crystal & symmetry & case & method & remark & change in the relaxed work of separation per Hf atom (its segregation energy from the crystal to the new surface, negative if it embrittles) [eV] & relative change in the relaxed work of separation (from the pure crystal's) [%] \\
\hline
ruthenium & P6$_3$/mmc & (0001) cleavage through a layer of substitutional Hf on Ru sites, Hf coverage 3.95 atoms nm⁻² or 1 per 4 primitive 1×1 cells, no net cell charge, cleavage through a 2.13 Å interlayer gap & DFT-r2SCAN & this method missed its lab check & -0.68 & -7.5 \\